| formula | symmetry | case | functional | remark | smallest eigenvalue of the on-site force-constant matrix of Ca [eV/Å²] | on-site IFC of Ca (intermediate axis) [eV/Å²] | on-site spring constant k$_{max}$ of calcium in the direction of greatest stiffness [eV/Å²] |
|---|---|---|---|---|---|---|---|
| rutile SnO2 | P42/mnm | Ca on Sn's site, charge -2 | HSE06 | - | 9.1 | 15.1 | 18.0 |
| 3C-SiC | F$\bar{4}$3m, no. 216 | Ca$_\text{C}$, charge +3, 1 unpaired electron, Ca relaxed off the site | HSE06 | from a small supercell, whose images affect the defect strongly | 4.8 | 14.1 | 22.1 |
| diamond (C) | - | Ca$_\text{C}$, charge -1, 1 unpaired electron | r2SCAN | - | 17.4 | 28.3 | 47.8 |
| bixbyite In2O3 | Ia-3 | Ca on In's site, C2-symmetric In site, charge -1 | r2SCAN | - | 9.2 | 12.0 | 13.9 |
| α-Al2O3 | R-3c | Ca on Al's site, charge -1 | HSE06 | - | 13.8 | 25.1 | 25.1 |
| diamond-cubic Ge | Fd$\bar{3}$m, no. 227 | Ca$_\text{Ge}$, charge -2, Ca relaxed off the site, like an interstitial beside a vacancy | HSE06 | its small supercell probably lowers the symmetry; from a small supercell, whose images affect the defect strongly | 3.4 | 3.9 | 9.1 |
| wurtzite GaN | P6$_3$mc, no. 186 | Ca$_\text{Ga}$, charge -1 | r2SCAN | - | 13.3 | 15.6 | 15.6 |